First-principles data

formula & system & functional & remark & infrared band strength per cell for out-of-plane polarisation [km/mol] \\
\hline
α-cristobalite SiO$_2$(101) surface with 4.9 single silanol groups per nm² & band of the antisymmetric N-C stretch of CH2 bonded to C and N (mixed with the skeletal bend at CH2 bonded to two C; one mode per cell) at the reacting site after the step O-H* + SiMe3(NC4H8) → O-SiMe2(NC4H8)* + CH4, A$_{cell}$ = 1.6 nm² & r2SCAN+rVV10 & not checked against measurements; the product may have lower forms & 20 \\